Simulation summary

Task: estimate the r2SCAN+rVV10 result for C8H24F6N2Tc in R-3.
Answer: EFG Vzz (N) -0.043 ×10²¹ V/m², η of the EFG at N 0.00, magnitude of e²qQ/h at the N site 0.021 MHz, highest-frequency N NQR line 0.016 MHz, EFG Vzz (Tc) -0.107 ×10²¹ V/m² and η of the EFG at Tc 0.00

Q: What does r2SCAN give for CsSrH2F in P4/mmm?
A: The ⟨V_Bader⟩(Cs) is 39.3 Å³, the ⟨V_Bader⟩(Sr) is 19.1 Å³, the ⟨V_Bader⟩(H) is 17.4 Å³ and the ⟨V_Bader⟩(F) is 18.8 Å³.

Q: What does r2SCAN give for Sc2AlB2 in Cmmm?
A: The scandium 3d density of states at the Fermi energy per eV per scandium atom is 0.42, the aluminum 3p density of states at the Fermi energy per eV per aluminum atom is 0.15 and the boron 2p density of states at the Fermi energy per eV per boron atom is 0.13.

Task: estimate the r2SCAN+rVV10 shifted to the HSE06 gap result for C5H4O4 in Cmcm.
Answer: photon energy at which the direct absorption coefficient reaches 1 μm⁻¹ 6.23 eV, calculated E_onset − Eg 0.03 eV, photon energy at which the direct absorption coefficient reaches 10 μm⁻¹ 7.15 eV, direct optical absorption coefficient α at λ = 589 nm 0.00 per μm and ideal solar cell efficiency for a 0.5 μm thick absorber with direct absorption only 0.0 %